Simulation summary

According to r2SCAN+rVV10 with HSE06 band edges, the TiN(001)/ilmenite-structured MgTiO$_{3}$(0001) interface has an electron barrier height of 0.75 eV.
At the r2SCAN with HSE06 band edges level, NbPd$_{3}$ on β-Ga$_{2}$O$_{3}$(010) (remark: this method failed its lab check) shows an electron barrier height of 0.32 eV and a hole barrier height of 3.87 eV.
According to r2SCAN with HSE06 band edges, Ag on InAlP2(001) (remark: this method failed a lab check: a barrier's change between two contacts on one III–V crystal; this method failed a lab check: a barrier's change between two nitrides or other such compounds on Si or Ge) has an electron barrier height of 1.19 eV and a hole barrier height of 1.05 eV.
At the r2SCAN with HSE06 band edges level, Ru2B3 on GaN(10-10) (remark: this method failed its lab check) shows an electron barrier height of 0.99 eV and a hole barrier height of 2.16 eV.